First-principles data

| Compound | System | Theory | Remark | Result |
|---|---|---|---|---|
| GaN(112̄0) surface without adsorbates | reaction GaCH3(g) → GaCH3* (adsorption of a growth species), 1.14 nm² cell | RPBE//r²SCAN+rVV10 | not checked against measurements | E_ads (negative for exothermic adsorption) -1.32 eV |
| BH3 adsorbed on bare Si(100), with buckled dimers (p(2×2)) | coverage 0.85 per nm², intact | rev-vdW-DF2//r²SCAN+rVV10 | the same calculation in r2SCAN+rVV10 missed its lab check; partly dissociated, with a bond stretched by over 18% | adsorption energy referenced to half a gas-phase B₂H₆ molecule -0.93 eV |
| AlCl3 adsorbed on hydroxylated anatase TiO2(001), with 4.7 terminal OH per nm² | coverage 0.78 per nm², intact | r²SCAN+rVV10 | not checked against measurements; the real surface's reconstruction is left out | adsorption energy referenced to half a gas-phase Al₂Cl₆ molecule -1.51 eV |
| one HF molecule on free-standing graphene with a divacancy | - | r²SCAN+rVV10 | r2SCAN+rVV10 missed its lab check on the few such cases measured; the molecule can also react with the sheet | E_ads (physisorption, negative = bound) -0.199 eV |
| AlCl₃ adsorbed on Si₀.₅Ge₀.₅(100) with OH on the Si and H on the Ge of each dimer, on alternate sides of the row | coverage 0.82 per nm², intact | RPBE-D3//r²SCAN+rVV10 | not checked against measurements; one random arrangement of the alloy | adsorption energy referenced to half a gas-phase Al₂Cl₆ molecule -1.05 eV |
| one Ne atom on free-standing monolayer h-BN with a ten-atom hole (two fused rings) whose 8 rim atoms each carry one H | the relaxed defect's two sides differ, and one is called the upper | rev-vdW-DF2 on r²SCAN+rVV10 geometries | r2SCAN+rVV10 missed its lab check on the few such cases measured | adsorption energy (in its physisorption well on the upper side, negative if bound) -0.040 eV |
| one H2 molecule on free-standing monolayer 1H-MoS2 with one Mo vacancy | - | rev-vdW-DF2 on r²SCAN+rVV10 geometries | r2SCAN+rVV10 missed its lab check on the few such cases measured; the molecule can also react with the sheet | E_ads (physisorption, negative = bound) -0.045 eV |
| TMA on the clean Au(111) surface | coverage 0.86 per nm², intact | r²SCAN+rVV10 | this method missed its lab check; the real surface's reconstruction is left out | adsorption energy relative to ½ Al2Me6 -0.46 eV |
| InP(110) surface without adsorbates | reaction GaCH3(g) → GaCH3* (adsorption of a growth species), 1.47 nm² cell | HSE06-D3(BJ)//r²SCAN+rVV10 | not checked against measurements | E_ads (negative for exothermic adsorption) -1.90 eV |
| atomic H on the Al-terminated γ-TiAl(110) surface | indices of the four-atom cell, 1.5 H atoms/nm², most stable site | RPBE on rescaled rev-vdW-DF2 geometries | the same calculation in rev-vdW-DF2 missed its lab check on pure metals | reaction energy for 1/2 H₂(g) → H(ads) (negative means exothermic) -0.37 eV |
| AlMe3 adsorbed on amorphous InGaZnO4 with 6.9 OH per nm² | coverage 0.86 per nm², intact | ωB97M-V//r²SCAN+rVV10 | not checked against measurements; one small patch, and a learned potential made the glass; the surface is metastable, as it has a lower form; at best metastable, as a reacted form is lower in r2SCAN+rVV10 | adsorption energy relative to ½ Al2Me6 -1.30 eV |
| one He atom on free-standing graphene with a 21.8° tilt boundary of pentagons and heptagons | - | HSE06-D3(BJ) on r²SCAN+rVV10 geometries | r2SCAN+rVV10 missed its lab check on the few such cases measured | E_ads (physisorption, negative = bound) -0.018 eV |